Calculations on a surface Hf atom (bonded to 6 O, and to F of the adsorbate; 1.1 Å below the adsorbate-free surface's top heavy atom; one of 2 alike) beside intact adsorbed MoF6 on bare monoclinic HfO2(-111) (coverage 0.76 per nm²) with PBEsol ΔSCF on r²SCAN+rVV10 geometries (remark: its lab check passed, but had no case like this; its calibration, in a metal, may not carry over; at best metastable, as a reacted form is lower; less sure for a transition metal in a compound) yield a binding energy E_b of the hafnium 4f7/2 level with respect to the vacuum level of the surface without adsorbates (calibrated to one measured line) of 21.47 eV.